Calculated properties

## BeSnAs₂ [R3m, No. 160]
PBE results
incompressibility: 59 GPa

## Cd₂HgSTe₂ [Imm2, No. 44]
LDA results
incompressibility: 51 GPa

## GaAl3Sb3As [Pm]
PET-MAD-S 1.6 (machine-learned potential) results
incompressibility: 55 GPa

## Cd3HgSTe2Se [Cm]
PBEsol results
incompressibility: 47 GPa